DFT results

crystal & symmetry & system & method & result \\
\hline
Li9BiSb2 & Immm & - & DFT-PBEsol & Bi–neighbour distance averaged over the 8 closest atoms 2.862 angstrom \\
(010) orthorhombic PtNi$_{2}$Al$_{3}$ surface & No. 65 & 12.3 Å thick & DFT-PBEsol & N(E) within ~0.2 eV of E$_{F}$ 0.395 states/eV per atom \\